Relaxed structures from a DFT study of N at the Σ11 (113)[1-10] symmetric tilt grain boundary in fcc Au

They can include metastable forms and reference structures, such as a clean host or a free molecule. Learned potentials proposed many of the starting structures, and made any amorphous part.

A periodic cell (Au110N), relaxed in r2SCAN with the first 15 atoms held:
111
Lattice="7.2911 4.8364 0 -7.2911 4.8364 0 0 0 27.6438" pbc="T T T"
Au -3.645 2.45 0
Au -0.729 2.45 0
Au 2.187 2.449 0
Au -2.187 7.286 0
Au 0.729 7.286 0
Au -6.562 5.073 1.371
Au -3.646 5.074 1.371
Au -0.729 5.074 1.371
Au 2.187 5.074 1.371
Au 5.104 5.074 1.371
Au -6.562 5.073 26.273
Au -3.646 5.074 26.273
Au -0.729 5.074 26.273
Au 2.187 5.074 26.273
Au 5.104 5.074 26.273
Au -2.187 2.865 2.505
Au 0.729 2.866 2.506
Au 3.646 2.865 2.504
Au -0.722 7.704 2.504
Au 2.181 7.704 2.504
Au -0.726 0.677 3.817
Au -5.106 5.514 3.817
Au -2.175 5.508 3.808
Au 0.729 5.507 3.821
Au 3.634 5.508 3.809
Au -3.659 3.305 4.991
Au -0.73 3.294 5.014
Au 2.189 3.294 5.014
Au -2.173 8.142 4.991
Au 0.73 8.137 5.027
Au -3.605 5.95 6.236
Au 5.064 5.95 6.236
Au 0.73 1.09 6.285
Au -0.71 5.925 6.282
Au 2.17 5.925 6.282
Au -5.105 3.705 7.505
Au 0.73 3.674 7.504
Au -2.224 3.763 7.484
Au 3.684 3.763 7.484
Au -0.726 8.541 7.505
Au -0.96 1.559 8.678
Au -4.871 6.395 8.678
Au 0.73 6.194 8.799
Au -2.096 6.331 8.806
Au 3.556 6.331 8.805
N 0.73 1.043 9.774
Au -3.631 4.093 10.007
Au 5.092 4.093 10.007
Au 0.73 8.649 10.038
Au -0.738 4.072 10.058
Au 2.198 4.072 10.058
Au -2.192 1.89 11.369
Au -3.638 6.727 11.369
Au -0.765 6.681 11.382
Au 2.226 6.681 11.382
Au 0.73 1.996 11.625
Au -5.102 4.498 12.505
Au -2.224 4.507 12.516
Au 3.684 4.507 12.516
Au 6.563 4.498 12.505
Au 0.731 4.598 12.572
Au -2.181 7.148 13.898
Au 3.641 7.148 13.898
Au 0.73 7.184 13.895
Au -0.757 2.372 13.962
Au 2.217 2.372 13.963
Au -5.112 4.573 15.244
Au 6.571 4.573 15.244
Au -2.201 4.571 15.264
Au 0.729 4.574 15.299
Au 3.66 4.571 15.264
Au -2.193 1.945 16.417
Au 0.73 1.939 16.431
Au -3.639 6.781 16.417
Au -0.729 6.783 16.401
Au 2.189 6.783 16.401
Au -3.656 4.144 17.71
Au -0.735 4.142 17.725
Au 2.194 4.142 17.725
Au 5.115 4.144 17.71
Au 0.73 8.977 17.709
Au -0.73 1.52 18.905
Au 2.189 1.52 18.905
Au -2.186 6.36 18.898
Au 0.729 6.358 18.893
Au 3.645 6.36 18.898
Au -5.106 3.717 20.175
Au -2.19 3.719 20.175
Au 0.729 3.721 20.181
Au 3.649 3.719 20.175
Au -0.726 8.553 20.175
Au 0.729 1.092 21.371
Au -3.645 5.929 21.373
Au -0.73 5.929 21.37
Au 2.189 5.929 21.37
Au 5.104 5.929 21.373
Au -3.647 3.288 22.648
Au -2.186 8.125 22.648
Au -0.729 3.288 22.65
Au 2.188 3.288 22.65
Au 0.729 8.124 22.651
Au -0.728 0.667 23.826
Au -5.105 5.503 23.826
Au -2.188 5.504 23.828
Au 0.729 5.502 23.825
Au 3.646 5.503 23.828
Au -2.186 2.864 25.145
Au 0.729 2.864 25.144
Au 3.644 2.864 25.145
Au -0.73 7.7 25.144
Au 2.188 7.7 25.144

A periodic cell (Au109N), relaxed in r2SCAN with the first 15 atoms held:
110
Lattice="7.2911 4.8364 0 -7.2911 4.8364 0 0 0 27.6438" pbc="T T T"
Au -3.645 2.45 0
Au -0.729 2.45 0
Au 2.187 2.449 0
Au -2.187 7.286 0
Au 0.729 7.286 0
Au -6.562 5.073 1.371
Au -3.646 5.074 1.371
Au -0.729 5.074 1.371
Au 2.187 5.074 1.371
Au 5.104 5.074 1.371
Au -6.562 5.073 26.273
Au -3.646 5.074 26.273
Au -0.729 5.074 26.273
Au 2.187 5.074 26.273
Au 5.104 5.074 26.273
Au -2.188 2.856 2.519
Au 0.729 2.855 2.519
Au 3.646 2.857 2.52
Au -0.729 7.688 2.52
Au 2.187 7.693 2.521
Au -0.729 0.64 3.838
Au -5.102 5.478 3.843
Au -2.189 5.483 3.846
Au 0.73 5.482 3.846
Au 3.644 5.478 3.843
Au -3.643 3.251 5.036
Au -0.729 3.252 5.032
Au 2.184 3.251 5.036
Au -2.183 8.09 5.043
Au 0.725 8.09 5.043
Au 0.726 1.038 6.318
Au -3.648 5.874 6.326
Au -0.729 5.877 6.322
Au 2.19 5.874 6.326
Au 5.107 5.875 6.318
Au -5.101 3.651 7.525
Au -2.18 3.651 7.531
Au 0.722 3.651 7.531
Au 3.642 3.651 7.525
Au -0.729 8.493 7.553
Au -0.729 1.426 8.824
Au -5.114 6.262 8.819
Au -2.181 6.28 8.81
Au 0.723 6.28 8.81
Au 3.656 6.262 8.819
Au -3.622 4.034 9.996
Au -0.729 4.01 10.019
Au 2.164 4.034 9.996
Au 5.12 4.068 10.047
Au 0.713 8.904 10.047
Au -3.633 6.718 11.288
Au 2.174 6.718 11.288
Au -0.729 6.796 11.307
Au -2.247 1.805 11.382
Au 0.789 1.805 11.382
Au -5.069 4.494 12.447
Au 3.611 4.494 12.447
Au -2.184 4.571 12.45
Au 0.726 4.571 12.45
N -0.729 1.053 12.715
Au -2.184 7.209 13.746
Au 0.726 7.209 13.746
Au 2.244 2.417 13.877
Au 3.589 7.253 13.877
Au -0.729 2.706 14.006
Au 6.562 4.657 14.61
Au -5.146 4.666 15.179
Au 3.688 4.666 15.179
Au -2.203 4.724 15.258
Au 0.745 4.724 15.258
Au -0.729 7.049 16.241
Au -2.178 1.997 16.37
Au 0.72 1.997 16.37
Au -3.652 6.893 16.359
Au 2.194 6.893 16.359
Au 5.126 4.25 17.61
Au 0.707 9.086 17.61
Au -3.656 4.235 17.669
Au -0.729 4.236 17.665
Au 2.198 4.235 17.669
Au -2.174 6.451 18.811
Au 0.716 6.451 18.811
Au -0.729 1.596 18.86
Au 2.186 1.597 18.863
Au 3.647 6.433 18.863
Au -5.112 3.78 20.125
Au -2.188 3.789 20.128
Au 0.729 3.789 20.129
Au 3.654 3.78 20.125
Au -0.729 8.624 20.11
Au 0.73 1.145 21.342
Au -3.641 5.981 21.328
Au -0.729 5.987 21.314
Au 2.183 5.981 21.328
Au 5.103 5.981 21.342
Au -3.646 3.328 22.617
Au -0.729 3.33 22.62
Au 2.187 3.328 22.617
Au -2.185 8.162 22.61
Au 0.727 8.162 22.61
Au -0.729 0.692 23.808
Au -5.102 5.531 23.809
Au -2.186 5.532 23.803
Au 0.728 5.532 23.803
Au 3.644 5.531 23.809
Au -2.187 2.873 25.128
Au 0.728 2.873 25.128
Au 3.648 2.873 25.124
Au -0.729 7.711 25.127
Au 2.184 7.71 25.123

A periodic cell (Au110), relaxed in r2SCAN with the first 15 atoms held:
110
Lattice="7.2911 4.8364 0 -7.2911 4.8364 0 0 0 27.6438" pbc="T T T"
Au -3.645 2.45 0
Au -0.729 2.45 0
Au 2.187 2.449 0
Au -2.187 7.286 0
Au 0.729 7.286 0
Au -6.562 5.073 1.371
Au -3.646 5.074 1.371
Au -0.729 5.074 1.371
Au 2.187 5.074 1.371
Au 5.104 5.074 1.371
Au -6.562 5.073 26.273
Au -3.646 5.074 26.273
Au -0.729 5.074 26.273
Au 2.187 5.074 26.273
Au 5.104 5.074 26.273
Au -2.187 2.865 2.516
Au 0.729 2.865 2.516
Au 3.645 2.865 2.516
Au -0.729 7.702 2.516
Au 2.187 7.701 2.516
Au -0.729 0.672 3.837
Au -5.104 5.508 3.836
Au -2.188 5.508 3.836
Au 0.729 5.508 3.836
Au 3.645 5.508 3.836
Au -3.646 3.296 5.028
Au -0.729 3.296 5.028
Au 2.187 3.296 5.029
Au -2.188 8.132 5.029
Au 0.729 8.132 5.029
Au 0.729 1.1 6.31
Au -3.646 5.936 6.31
Au -0.73 5.936 6.31
Au 2.187 5.936 6.31
Au 5.103 5.936 6.31
Au -5.104 3.73 7.519
Au -2.188 3.729 7.52
Au 0.729 3.73 7.52
Au 3.645 3.73 7.52
Au -0.73 8.566 7.519
Au -0.729 1.533 8.801
Au 2.187 1.534 8.801
Au -2.188 6.37 8.801
Au 0.729 6.369 8.801
Au 3.645 6.37 8.802
Au -3.647 4.156 9.993
Au -0.73 4.156 9.993
Au 2.187 4.155 9.994
Au 5.103 4.156 9.994
Au 0.729 8.992 9.993
Au -2.188 1.961 11.314
Au 0.729 1.961 11.315
Au -3.646 6.797 11.315
Au -0.73 6.797 11.314
Au 2.187 6.796 11.315
Au -5.104 4.586 12.459
Au -2.189 4.585 12.459
Au 0.727 4.586 12.459
Au 3.646 4.586 12.459
Au 6.563 4.586 12.459
Au -0.731 2.367 13.832
Au 2.187 2.371 13.832
Au -2.187 7.203 13.832
Au 0.729 7.205 13.832
Au 3.644 7.204 13.832
Au -5.104 4.585 15.201
Au -2.189 4.584 15.201
Au 0.727 4.585 15.2
Au 3.646 4.585 15.201
Au 6.563 4.584 15.201
Au -2.188 1.959 16.345
Au 0.729 1.959 16.345
Au -3.646 6.796 16.345
Au -0.73 6.795 16.345
Au 2.187 6.795 16.345
Au -3.646 4.155 17.664
Au -0.73 4.155 17.664
Au 2.187 4.155 17.663
Au 5.103 4.155 17.664
Au 0.729 8.991 17.664
Au -0.729 1.532 18.853
Au 2.187 1.533 18.853
Au -2.188 6.369 18.853
Au 0.729 6.369 18.853
Au 3.645 6.369 18.853
Au -5.104 3.728 20.135
Au -2.188 3.728 20.135
Au 0.729 3.728 20.135
Au 3.645 3.728 20.135
Au -0.73 8.564 20.135
Au 0.729 1.099 21.34
Au -3.646 5.935 21.34
Au -0.729 5.935 21.34
Au 2.187 5.936 21.34
Au 5.103 5.935 21.34
Au -3.646 3.294 22.622
Au -0.729 3.294 22.622
Au 2.187 3.294 22.622
Au -2.188 8.13 22.622
Au 0.729 8.131 22.622
Au -0.729 0.671 23.811
Au -5.104 5.508 23.811
Au -2.187 5.507 23.811
Au 0.729 5.507 23.811
Au 3.645 5.507 23.811
Au -2.187 2.865 25.131
Au 0.729 2.865 25.131
Au 3.646 2.865 25.131
Au -0.729 7.701 25.13
Au 2.187 7.701 25.131

A slab (Au110N), relaxed in r2SCAN with the first 15 atoms held:
111
Lattice="7.2911 4.8364 0 -7.2911 4.8364 0 0 0 38.85" pbc="T T F"
Au -6.555 5.043 18.676
Au -3.639 5.044 18.676
Au -0.722 5.044 18.676
Au 2.194 5.044 18.676
Au 5.11 5.044 18.676
Au -0.733 2.415 20.056
Au 2.183 2.415 20.056
Au -2.192 7.251 20.056
Au 0.725 7.251 20.056
Au 3.641 7.251 20.056
Au -6.576 5.046 21.42
Au -3.66 5.047 21.42
Au -0.744 5.047 21.42
Au 2.173 5.047 21.42
Au 5.089 5.047 21.42
Au -3.644 2.516 6.473
Au -0.727 2.515 6.473
Au 2.19 2.515 6.473
Au -2.185 7.352 6.473
Au 0.731 7.352 6.475
Au -5.101 4.706 7.405
Au -2.185 4.706 7.404
Au 0.731 4.705 7.407
Au 3.648 4.706 7.404
Au 6.564 4.706 7.405
Au -2.185 1.904 8.838
Au 0.732 1.904 8.838
Au -3.643 6.74 8.838
Au -0.728 6.74 8.838
Au 2.191 6.74 8.838
Au -3.643 4.109 10.019
Au -0.727 4.108 10.019
Au 2.19 4.108 10.019
Au 5.106 4.109 10.019
Au 0.732 8.944 10.018
Au -0.727 1.48 11.279
Au 2.19 1.48 11.279
Au -2.185 6.317 11.28
Au 0.732 6.316 11.28
Au 3.648 6.317 11.28
Au -5.101 3.692 12.528
Au -2.185 3.692 12.529
Au 0.732 3.693 12.528
Au 3.649 3.692 12.529
Au -0.726 8.529 12.528
Au 0.732 1.067 13.744
Au -3.643 5.902 13.746
Au -0.727 5.903 13.745
Au 2.191 5.903 13.745
Au 5.107 5.902 13.746
Au -3.642 3.264 15.028
Au -0.725 3.264 15.028
Au 2.19 3.264 15.028
Au -2.184 8.1 15.028
Au 0.732 8.101 15.029
Au -0.726 0.64 16.215
Au -5.1 5.477 16.215
Au -2.183 5.478 16.215
Au 0.733 5.478 16.214
Au 3.649 5.478 16.215
Au -2.182 2.834 17.537
Au 0.732 2.834 17.537
Au 3.647 2.834 17.537
Au -0.727 7.672 17.538
Au 2.191 7.671 17.537
Au -2.2 2.842 22.572
Au 0.718 2.84 22.564
Au 3.635 2.842 22.572
Au -0.741 7.679 22.575
Au 2.176 7.679 22.575
Au -0.741 0.646 23.882
Au -5.116 5.482 23.882
Au -2.199 5.48 23.881
Au 0.717 5.482 23.881
Au 3.633 5.48 23.881
Au -3.659 3.271 25.087
Au -0.739 3.269 25.079
Au 2.173 3.269 25.079
Au -2.198 8.107 25.087
Au 0.717 8.111 25.087
Au -3.659 5.911 26.346
Au -0.737 5.909 26.346
Au 2.172 5.909 26.346
Au 5.094 5.91 26.346
Au 0.717 1.066 26.361
Au -5.109 3.706 27.576
Au -2.185 3.693 27.568
Au 0.718 3.675 27.564
Au 3.62 3.693 27.568
Au -0.747 8.543 27.576
Au -2.191 6.33 28.818
Au 0.718 6.33 28.823
Au 3.626 6.33 28.818
Au -0.728 1.486 28.878
Au 2.163 1.486 28.878
Au -0.687 4.084 30.033
Au 2.122 4.084 30.033
Au -3.627 4.152 30.015
Au 5.063 4.152 30.014
Au 0.718 8.994 30.037
Au -2.251 2.071 31.389
Au -3.605 6.908 31.389
Au -0.742 6.941 31.357
Au 2.178 6.941 31.358
Au 0.717 2.257 31.86
Au -2.102 4.693 32.38
Au 3.537 4.693 32.38
Au -4.879 4.675 32.481
Au 6.314 4.674 32.481
Au 0.718 4.899 32.47
N 0.718 0.671 33.175

A slab (Au110N), relaxed in r2SCAN with the first 15 atoms held:
111
Lattice="7.2911 4.8364 0 -7.2911 4.8364 0 0 0 38.85" pbc="T T F"
Au -6.555 5.043 18.676
Au -3.639 5.044 18.676
Au -0.722 5.044 18.676
Au 2.194 5.044 18.676
Au 5.11 5.044 18.676
Au -0.733 2.415 20.056
Au 2.183 2.415 20.056
Au -2.192 7.251 20.056
Au 0.725 7.251 20.056
Au 3.641 7.251 20.056
Au -6.576 5.046 21.42
Au -3.66 5.047 21.42
Au -0.744 5.047 21.42
Au 2.173 5.047 21.42
Au 5.089 5.047 21.42
Au -3.641 2.512 6.474
Au -0.725 2.512 6.473
Au 2.191 2.511 6.475
Au -2.183 7.349 6.473
Au 0.732 7.349 6.472
Au -5.1 4.701 7.407
Au -2.183 4.703 7.403
Au 0.733 4.703 7.406
Au 3.65 4.702 7.408
Au 6.566 4.703 7.404
Au -2.183 1.902 8.838
Au 0.732 1.901 8.838
Au -3.641 6.737 8.838
Au -0.725 6.738 8.837
Au 2.19 6.739 8.837
Au -3.642 4.106 10.019
Au -0.726 4.107 10.02
Au 2.191 4.107 10.018
Au 5.109 4.106 10.019
Au 0.733 8.943 10.02
Au -0.726 1.478 11.28
Au 2.191 1.478 11.279
Au -2.183 6.315 11.28
Au 0.733 6.315 11.279
Au 3.649 6.315 11.279
Au -5.1 3.691 12.529
Au -2.184 3.691 12.529
Au 0.734 3.691 12.527
Au 3.649 3.692 12.527
Au -0.725 8.527 12.53
Au 0.733 1.065 13.745
Au -3.642 5.902 13.744
Au -0.725 5.901 13.746
Au 2.191 5.902 13.745
Au 5.107 5.902 13.746
Au -3.642 3.263 15.03
Au -0.726 3.263 15.026
Au 2.191 3.264 15.029
Au -2.183 8.099 15.027
Au 0.734 8.1 15.03
Au -0.724 0.639 16.216
Au -5.1 5.478 16.214
Au -2.185 5.476 16.215
Au 0.733 5.477 16.215
Au 3.65 5.476 16.214
Au -2.184 2.834 17.537
Au 0.732 2.834 17.537
Au 3.649 2.834 17.537
Au -0.726 7.67 17.536
Au 2.192 7.671 17.538
Au -2.195 2.843 22.575
Au 0.72 2.845 22.576
Au 3.63 2.843 22.571
Au -0.743 7.679 22.571
Au 2.176 7.68 22.569
Au -0.745 0.652 23.879
Au -5.117 5.486 23.883
Au -2.201 5.487 23.882
Au 0.722 5.484 23.874
Au 3.637 5.484 23.887
Au -3.653 3.279 25.079
Au -0.737 3.281 25.088
Au 2.177 3.268 25.097
Au -2.205 8.114 25.078
Au 0.713 8.113 25.076
Au 0.706 1.081 26.345
Au -0.741 5.92 26.336
Au 2.179 5.904 26.337
Au -3.654 5.913 26.36
Au 5.094 5.927 26.359
Au -5.114 3.702 27.534
Au -2.175 3.727 27.583
Au 0.712 3.712 27.595
Au 3.633 3.695 27.586
Au -0.77 8.554 27.563
Au -0.738 1.543 28.846
Au 2.196 1.511 28.849
Au 0.698 6.343 28.79
Au 3.654 6.314 28.817
Au -2.229 6.365 28.879
Au -3.672 4.125 29.975
Au 2.2 4.127 30.033
Au 0.706 8.953 29.96
Au 5.034 4.086 30.077
Au -0.767 4.244 30.121
Au 0.703 2.033 31.258
Au 2.216 6.801 31.294
Au -2.171 2.142 31.404
Au -0.646 6.888 31.411
Au 6.587 4.712 32.338
Au -2.469 5.085 32.308
Au -5.18 4.534 32.365
Au 0.68 4.647 32.499
Au 3.852 4.86 32.567
Au 2.944 2.168 32.961
N 2.299 3.992 33.543

A slab (Au110N), relaxed in r2SCAN with the first 15 atoms held:
111
Lattice="7.2911 4.8364 0 -7.2911 4.8364 0 0 0 38.85" pbc="T T F"
Au -6.555 5.043 18.676
Au -3.639 5.044 18.676
Au -0.722 5.044 18.676
Au 2.194 5.044 18.676
Au 5.11 5.044 18.676
Au -0.733 2.415 20.056
Au 2.183 2.415 20.056
Au -2.192 7.251 20.056
Au 0.725 7.251 20.056
Au 3.641 7.251 20.056
Au -6.576 5.046 21.42
Au -3.66 5.047 21.42
Au -0.744 5.047 21.42
Au 2.173 5.047 21.42
Au 5.089 5.047 21.42
N 2.192 4.366 5.658
Au -0.828 2.472 6.505
Au 2.191 2.511 6.469
Au -3.704 2.743 6.466
Au 0.435 4.922 6.51
Au 3.949 4.921 6.512
Au -2.079 7.309 6.505
Au 0.797 7.58 6.466
Au -2.134 4.748 7.514
Au 6.519 4.748 7.514
Au -5.099 4.85 7.502
Au -2.264 1.896 8.838
Au -0.643 6.733 8.838
Au 2.192 6.651 8.782
Au 0.72 1.996 8.859
Au -3.627 6.833 8.859
Au -3.639 4.108 10.023
Au -0.714 4.123 10.036
Au 2.192 4.132 10.01
Au 5.098 4.123 10.036
Au 0.732 8.944 10.024
Au -0.729 1.485 11.278
Au 2.192 1.475 11.277
Au -2.179 6.321 11.277
Au 0.745 6.307 11.269
Au 3.638 6.307 11.269
Au -5.099 3.693 12.526
Au -2.196 3.687 12.54
Au 0.729 3.68 12.537
Au 3.655 3.68 12.537
Au -0.711 8.523 12.54
Au -0.722 5.898 13.739
Au 2.192 5.904 13.741
Au 5.106 5.898 13.739
Au 0.733 1.062 13.751
Au -3.64 5.898 13.751
Au -3.644 3.261 15.033
Au -0.729 3.261 15.031
Au 2.192 3.263 15.024
Au -2.179 8.097 15.031
Au 0.737 8.097 15.032
Au -0.73 0.641 16.213
Au -5.099 5.478 16.214
Au -2.178 5.477 16.213
Au 0.735 5.473 16.212
Au 3.649 5.473 16.212
Au -2.186 2.834 17.542
Au 0.733 2.832 17.537
Au 3.649 2.832 17.537
Au -0.724 7.67 17.542
Au 2.191 7.668 17.542
Au -2.2 2.843 22.569
Au 0.717 2.843 22.569
Au 3.634 2.843 22.569
Au -0.74 7.679 22.569
Au 2.176 7.679 22.569
Au -0.741 0.648 23.878
Au -5.116 5.484 23.877
Au -2.2 5.484 23.878
Au 0.717 5.483 23.879
Au 3.633 5.483 23.879
Au -3.659 3.274 25.084
Au -0.742 3.274 25.084
Au 2.175 3.272 25.086
Au -2.199 8.11 25.084
Au 0.717 8.111 25.084
Au 0.717 1.074 26.348
Au -3.658 5.91 26.348
Au -0.742 5.91 26.347
Au 2.175 5.91 26.347
Au 5.091 5.91 26.347
Au -5.116 3.695 27.567
Au -2.2 3.696 27.567
Au 0.716 3.696 27.567
Au 3.633 3.696 27.567
Au -0.742 8.532 27.567
Au -0.742 1.493 28.842
Au 2.175 1.493 28.843
Au -2.2 6.329 28.842
Au 0.716 6.33 28.843
Au 3.633 6.33 28.843
Au -3.658 4.125 30.012
Au -0.741 4.124 30.012
Au 2.175 4.125 30.013
Au 5.09 4.124 30.012
Au 0.716 8.962 30.012
Au -2.2 2.096 31.453
Au 0.716 2.096 31.453
Au -3.658 6.932 31.453
Au -0.742 6.932 31.453
Au 2.175 6.931 31.452
Au -5.117 4.741 32.375
Au -2.2 4.741 32.376
Au 0.716 4.741 32.377
Au 3.633 4.741 32.377
Au 6.549 4.741 32.376

A slab (Au110N), relaxed in r2SCAN with the first 15 atoms held:
111
Lattice="7.2911 4.8364 0 -7.2911 4.8364 0 0 0 38.85" pbc="T T F"
Au -6.555 5.043 18.676
Au -3.639 5.044 18.676
Au -0.722 5.044 18.676
Au 2.194 5.044 18.676
Au 5.11 5.044 18.676
Au -0.733 2.415 20.056
Au 2.183 2.415 20.056
Au -2.192 7.251 20.056
Au 0.725 7.251 20.056
Au 3.641 7.251 20.056
Au -6.576 5.046 21.42
Au -3.66 5.047 21.42
Au -0.744 5.047 21.42
Au 2.173 5.047 21.42
Au 5.089 5.047 21.42
Au -3.643 2.515 6.475
Au -0.727 2.516 6.475
Au 2.189 2.515 6.477
Au -2.186 7.352 6.475
Au 0.731 7.352 6.475
Au -5.102 4.705 7.409
Au -2.185 4.706 7.405
Au 0.731 4.706 7.407
Au 3.648 4.706 7.407
Au 6.564 4.706 7.405
Au -2.186 1.904 8.839
Au 0.73 1.903 8.839
Au -3.642 6.74 8.839
Au -0.727 6.741 8.839
Au 2.19 6.74 8.839
Au -3.643 4.109 10.021
Au -0.727 4.109 10.021
Au 2.19 4.109 10.02
Au 5.107 4.109 10.021
Au 0.731 8.945 10.021
Au -0.727 1.48 11.28
Au 2.19 1.48 11.28
Au -2.184 6.317 11.28
Au 0.731 6.317 11.28
Au 3.648 6.317 11.28
Au -5.101 3.693 12.53
Au -2.185 3.692 12.53
Au 0.732 3.692 12.528
Au 3.648 3.692 12.528
Au -0.726 8.529 12.53
Au 0.732 1.067 13.746
Au -3.643 5.903 13.746
Au -0.726 5.902 13.747
Au 2.19 5.903 13.745
Au 5.106 5.902 13.747
Au -3.643 3.264 15.03
Au -0.726 3.264 15.028
Au 2.191 3.265 15.03
Au -2.184 8.101 15.028
Au 0.733 8.1 15.03
Au -0.724 0.641 16.216
Au -5.1 5.478 16.214
Au -2.185 5.477 16.216
Au 0.732 5.477 16.215
Au 3.649 5.477 16.215
Au -2.185 2.834 17.538
Au 0.731 2.834 17.538
Au 3.649 2.834 17.538
Au -0.725 7.67 17.538
Au 2.191 7.671 17.538
Au -2.195 2.842 22.572
Au 0.719 2.843 22.574
Au 3.633 2.843 22.574
Au -0.744 7.678 22.572
Au 2.176 7.677 22.564
Au -0.741 0.646 23.88
Au -5.116 5.483 23.882
Au -2.2 5.482 23.88
Au 0.717 5.482 23.88
Au 3.634 5.482 23.88
Au -3.656 3.274 25.075
Au -0.736 3.273 25.085
Au 2.176 3.27 25.092
Au -2.204 8.109 25.085
Au 0.716 8.111 25.075
Au -0.739 5.914 26.347
Au 2.176 5.905 26.345
Au 5.091 5.914 26.347
Au 0.717 1.079 26.354
Au -3.656 5.915 26.354
Au -5.115 3.694 27.543
Au -2.188 3.703 27.564
Au 0.719 3.707 27.588
Au 3.633 3.707 27.588
Au -0.751 8.539 27.565
Au -0.733 1.505 28.838
Au 2.176 1.509 28.844
Au -2.206 6.342 28.838
Au 0.708 6.327 28.835
Au 3.644 6.327 28.835
Au -3.659 4.111 29.986
Au 0.72 8.947 29.986
Au -0.73 4.143 30.055
Au 5.082 4.143 30.056
Au 2.176 4.159 30.068
Au -2.18 2.028 31.414
Au 0.729 2.06 31.399
Au -3.667 6.896 31.399
Au -0.758 6.865 31.414
Au 2.176 6.853 31.357
Au -5.115 4.676 32.355
Au -2.265 4.674 32.373
Au 6.618 4.674 32.373
Au 0.549 4.672 32.551
Au 3.804 4.672 32.552
N 2.176 4.639 33.607
